Calculated properties

rVV10 predicts that SrPb2Br6 in C2/m has an average volume per atom of 35.7 Å^3/atom.

HSE predicts that BaLa2Pt (11-20) in R-3m (10.6 Å slab) has a WF of 2.65 eV.

MGGAC gives Bi substituting for Te (site 1 of 2) in MgCu2SiSTe3 in Cm (1 in 12) a calculated largest gap near EF of 1.320 eV and a calculated E_gap (HOMO-LUMO) of 0.000 eV.

HSE gives a neutral Sr monovacancy (VSr) in SrB2MnO6 in R-3 (40-atom simulation cell, with respect to the elemental phases) (remark: doubtful: it includes the strain energy of another functional's geometry) an E_f of 12.20 eV.